Calculations on TlAsP2S6 (P21) with PET-MAD-S 1.6 (machine-learned potential) yield an energy of formation of -0.35 eV/atom.

Calculations on orthorhombic La<sub>2</sub>YBiTe<sub>2</sub> (#44) with r²SCAN+SOC (remark: doubtful: it includes the strain energy of another functional's geometry) yield an energy of formation of -1.57 eV/atom.

With AM05, we obtain for rhombohedral PtCoSi<sub>4</sub> (#166) (remark: doubtful: it includes the strain energy of another functional's geometry) an energy of formation of -0.56 eV/atom.

Calculations on monoclinic NiCuAl<sub>4</sub> (#12) with DFT-r2SCAN yield an energy of formation of -0.21 eV/atom.

With HSE06+D3(BJ), we obtain for monoclinic C<sub>6</sub>H<sub>6</sub>Se<sub>6</sub> (#14) (remark: doubtful: it includes the strain energy of another functional's geometry) an energy of formation of 0.21 eV/atom.

With optB88-vdW, we obtain for tetragonal CdPbTe<sub>2</sub> (#123) an energy of formation of -0.32 eV/atom.

Calculations on rhombohedral NbWS<sub>4</sub> (#160) with rev-vdW-DF2 yield an energy of formation of -1.08 eV/atom.

Calculations on monoclinic Sn<sub>3</sub>Cd<sub>4</sub>SeTe<sub>6</sub> (#12) with DFT-r2SCAN yield an energy of formation of -0.37 eV/atom.

With DFT-r2SCAN, we obtain for orthorhombic Nb<sub>3</sub>Al<sub>4</sub> (#71) an energy of formation of -0.29 eV/atom.

With DFT-HSE06, we obtain for monoclinic Li<sub>2</sub>CdSiS<sub>2</sub>Se<sub>2</sub> (#5) an energy of formation of -1.02 eV/atom.

With DFT (LDA), we obtain for tetragonal Hf<sub>2</sub>FeIn (#123) an energy of formation of -0.29 eV/atom.

Calculations on orthorhombic In<sub>2</sub>Ga<sub>2</sub>Te<sub>3</sub>S (#63) with vdW-DF2 (remark: doubtful: it includes the strain energy of another functional's geometry) yield an energy of formation of -0.36 eV/atom.

With r²SCAN+D3(BJ), we obtain for trigonal Pd<sub>3</sub>TeS<sub>3</sub>Se<sub>2</sub> (#156) an energy of formation of -0.31 eV/atom.

With DFT-PBEsol, we obtain for orthorhombic TaOsP (#62) an energy of formation of -0.64 eV/atom.

With DFT-HSE06, we obtain for rhombohedral ordered PbS<sub>0.5</sub>Te<sub>0.5</sub> (#166) (38% unlike-species pairs, R-3m ordering) an energy of formation of -0.49 eV/atom.

With r²SCAN+SOC, we obtain for ordered NbS0.5Se0.5Te (P3m1, No. 156) (remark: doubtful: it includes the strain energy of another functional's geometry) an energy of formation of -0.80 eV/atom.